DFT results

formula	symmetry	case	functional	result
Eu2O5C	#5	-	DFT (r2SCAN)	formation energy -2.60 eV per atom
GaBiO3	#54	-	DFT (r2SCAN)	formation energy -1.69 eV per atom
RbZn2(SeO3)2(OH)	P-1	-	DFT (r2SCAN)	density 4.10 g/cm³; energy above competing phases -8 meV/atom; cohesive energy 3.71 eV/atom
Al12W	#204	compare: mixture	DFT (PBEsol)	volume in PBEsol 16.47 Å³ per atom; formation energy in PBEsol -0.069 eV per atom
Be3Li2S4	#115	-	DFT (r2SCAN)	density 2.22 g/cm³; energy above competing phases 71 meV/atom; cohesive energy 4.18 eV/atom
GaBaGeH	#156	-	r2SCAN+rVV10	formation energy -0.64 eV per atom
Ti Σ7(21-30) grain boundary with S	-	-	VASP (PBEsol)	work of separation 3.19 J/m²; segregation energy -0.794 eV per solute; segregation energy of the least bound solute -0.794 eV; boundary expansion 0.305 Å
MgB2F8	#148	-	DFT (r2SCAN)	density 2.41 g/cm³; energy above competing phases 7 meV/atom; cohesive energy 5.20 eV/atom